DFT results

We ran DFT-r2SCAN on an AlOs3Hf2(01-15) slab [R-3m, No. 166] and found that its work function is 4.55 eV.
We ran DFT-r2SCAN on a Ga7Ca6O16(110) slab [I-43d, No. 220] and found that its surface energy is 0.90 J/m2.